DFT results

| Crystal | Symmetry | Case | Method | Remark | Result |
|---|---|---|---|---|---|
| solid Ag(C10H22O5)(hfac) (C10H22O5 has SMILES COCCOCCOCCOCCOC) | - | molecular crystal, space group P21/c, 4 formula units per primitive cell | r2SCAN+rVV10//rev-vdW-DF2 | the same calculation in rev-vdW-DF2 missed its lab check on differences between like compounds | static sublimation energy (no vibrations) 176.8 kJ/mol; sublimation enthalpy at 298 K (estimated as the static energy minus 2RT) 171.9 kJ/mol |
| dissociative (e,2e) reaction of gas-phase SiHBr3 leading to neutral SiHBr2 and the Br⁺ ion | - | - | CCSD(T)//ωB97X-D3(BJ) | not checked against measurements | thermochemical threshold energy at 0 K 15.53 eV |
| amorphous SiO2 with one OH group to six Si (modelled as Si36O75H6) | - | one H2O molecule, at one cell's bottleneck, in a ring of 7 Si and 7 O atoms, centred 1.8 Å from the nearest atom of the undisturbed glass, closest contact H to O 1.76 Å | r2SCAN on r2SCAN+rVV10 geometries | not checked against measurements; the glass is a bond-switching model; a lower path may be missing | barrier to permeation (highest point of the easiest path through the glass, relative to the free gas) 0.74 eV; barrier to diffusion (highest point of the easiest path through the glass, relative to the lowest site) 1.31 eV |
| tungsten (W) | Im-3m | W-site Sb impurity at the edge dislocation (b = 1/2⟨111⟩), dislocation with b = 1/2⟨111⟩ lying along ⟨112⟩ in the (110) slip plane, defect–image distance 7.7 Å along the line | PBEsol | - | distance from Sb to its nearest atom (at the core) 2.74 Å; Löwdin charge of Sb (at the core) 0.04 e; distance of its best site from the core's centre 1.8 Å; excess Voronoi volume of its best site in the clean core 16.7 % |